{"compound": "zinc-blende-type GaN alloyed with Li and Nb at cation fractions of 16.7% and 16.7%, respectively", "system": "stress-free, one quasi-random Ga32Li8Nb8N48 cell", "method": "r2SCAN+rVV10", "Bader charge of Ga (average) [e]": 1.63, "Bader charge of Nb (average) [e]": 2.34, "Bader charge of Li (average) [e]": 0.88, "Bader charge of N (average) [e]": -1.62}
{"compound": "wurtzite GaN co-doped with Li (4.17% of cation sites) and Ta (4.17% of cation sites)", "system": "stress-free, one quasi-random Ga44Li2Ta2N48 cell", "method": "r2SCAN+rVV10", "Bader charge of Ga (average) [e]": 1.67, "Bader charge of Li (average) [e]": 0.88, "Bader charge of Ta (average) [e]": 2.52, "Bader charge of N (average) [e]": -1.67}